Simulation summary

DFT-LDA predicts that Fe2Ir(110) surface in C2/m (d_slab = 5.3 Å) has a net magnetization of 2.2 μ_B/atom.
r2SCAN meta-GGA predicts that CoPdSi(100) surface in P4/nmm (d_slab = 10.5 Å) has a net magnetization of 0.1 μ_B/atom.
HSE06 hybrid DFT predicts that EuCdSn in P63mc has a net magnetization of 2.3 μ_B/atom.
HSE06+D3(BJ) predicts that a 2D form of S4SbV in C2/m (1L) has a net magnetization of 0.3 μ_B/atom.
r2SCAN meta-GGA predicts that a thin (010)-oriented layer of IrMn2 (ca. 7 Å thick, outermost iridium exchanged for ruthenium) has a net magnetization of 2.7 μ_B/atom.
DFT (PBEsol) gives Fe5Ir4(110) surface in I4/mmm (d_slab = 11.0 Å) a net magnetization of 1.3 μ_B/atom.
DFT (PBEsol) predicts that CoPt2Zr in I4/mmm has a net magnetization of 0.4 μ_B/atom.
DFT (PBEsol) predicts that wolframite-type nickel molybdate(001) surface (d_slab = 4.9 Å) (remark: not the ground state) has a net magnetization of 0.3 μ_B/atom.
r2SCAN meta-GGA gives a thin (101)-oriented layer of Al5Co2Ni2Pt (~8 Å thick, indexed on the ordered crystal's axes, outermost Al replaced by Cu) a net magnetization of 0.2 μ_B/atom.
PBEsol+SOC predicts that D022 Pd3V(100) surface (d_slab = 3.8 Å) (remark: not the ground state) has a net magnetization of 0.4 μ_B/atom.
DFT (PBEsol) gives Co4Ga3Hf2(010) surface in C2/m (d_slab = 6.4 Å) (remark: doubtful) a net magnetization of 0.0 μ_B/atom.
r2SCAN+rVV10 gives FeW3(110) surface in Fm-3m (d_slab = 8.7 Å) a net magnetization of 0.5 μ_B/atom.